Calculated properties

* amorphous In-Zn oxide (In:Zn = 1:3), Zn atom (bonded to 4 O; 1.95 Å from the defect) at an O vacancy (charge +2; the missing O was bonded to 4 Zn; nearest metals Zn at 1.9 Å, Zn at 2.1 Å, Zn at 2.4 Å, Zn at 2.9 Å and Zn at 2.9 Å): DFT (r2SCAN) (remark: such values missed their lab check; a learned potential made the glass; the sign means little, as η is near 1) quadrupole coupling C_Q of ⁶⁷Zn 20.3 MHz, field-gradient asymmetry η 0.99
* amorphous ternary oxide containing indium and zinc in a mole ratio of 1 to 2, Zn atom (neighbours O at 1.94, 1.97 and 1.98 Å; H at 1.66 Å; nearest metal Zn at 2.86 Å; 1.66 Å from the defect) at an O vacancy holding one H (charge -1; as H on metal; the missing O was bonded to 2 In and 2 Zn; nearest metals Zn at 1.9 Å, In at 2.1 Å, Zn at 2.4 Å, In at 2.5 Å and Zn at 2.9 Å): DFT (r2SCAN) (remark: such values missed their lab check; a learned potential made the glass; it may ionize in a larger cell; metals trap two of the electrons, and in HSE06 such forms are almost never as stable as charge +1; includes a lasting rearrangement of the glass) quadrupole coupling C_Q of ⁶⁷Zn -12.2 MHz, field-gradient asymmetry η 0.69